First-principles data

Task: estimate the PET-OMat-S (machine-learned potential) result for La2ZnHgHf2As6 [Pm, No. 6].
Answer: bulk modulus B0 65 GPa

Task: estimate the PET-OMat-S (machine-learned potential) result for CdInBiTe [R3m, No. 160].
Answer: bulk modulus B0 31 GPa

Task: estimate the DFT-PBEsol result for Ti4RuAlN2 [P-6m2].
Answer: bulk modulus B0 199 GPa

Q: What does PET-OMAD-S (machine-learned potential) give for Mg3Pd6Ag2Au [C2/m, No. 12]?
A: The bulk modulus B0 is 131 GPa.